DFT results

interfacial Cu replacing Ni in the CSL-matched interface of NiAl(110) with a two-layer graphene stack, most stable site, one solute atom per 1.04 nm², matched at 9:20 surface cells, rotated by 30°, graphene strained by 0.8% and -1.2%
functional: r2SCAN+rVV10
remark: an idealized interface, with no sites tried inside the graphene
distance between the copper solute and its closest aluminum neighbor: 2.51 Å
distance between the copper solute and its closest nickel neighbor: 2.83 Å
Bader partial charge of the Cu impurity atom: -1.17 e
Voronoi volume VV of solute Cu: 16.4 Å³